Calculated properties

With ωB97X-D3(BJ), we obtain for the product complex of the gas-phase protolysis NbCp(CO)4 + HCl → NbCl(CO)4 + CpH (singlet) a Nb–C separation for the bond that undergoes scission in the reaction of 2.30 angstrom, a Nb-C Mayer bond order (bond broken by the reaction) of 2.50, a H–Cl separation for the bond that undergoes scission in the reaction of 2.73 angstrom, a H-Cl Mayer bond order (bond broken by the reaction) of 0.00, a r_Nb–Cl (bond formed during the reaction) of 2.55 angstrom and a Mayer bond order (MBO) of the Nb–Cl bond created during the reaction of 0.95.